Calculated properties

- Zn3Bi [I4/mmm]: PET-OMat-S (machine-learned potential) cell volume per atom 20.9 Å^3/atom